| formula | symmetry | system | method | result |
|---|---|---|---|---|
| intermetallic Sc2Fe3Ir | R-3m | - | DFT (r2SCAN) | modulus of elasticity in shear 79 GPa; E 200 GPa |
| Ti2Mo2C3 | C2/m | (201) surface | DFT-PBEsol | work function Φ 4.0 eV |